HSE gives ZnSe(11-20) [No. 160] (film thickness 6.0 Å) a computed VBM–CBM gap of 3.16 eV. When bulk ZnSe (phase not stated) is measured, the band gap is 2.7 eV (300 K, direct; zincblende and wurtzite not distinguished).

HSE gives MgLa2Y(100) [No. 119] (film thickness 7.4 Å) a computed VBM–CBM gap of 0.00 eV.

HSE predicts that LaIr2GeP [No. 129] has a computed VBM–CBM gap of 0.00 eV.

r²SCAN gives Ba2SrPbO5 [No. 111] a computed VBM–CBM gap of 0.84 eV.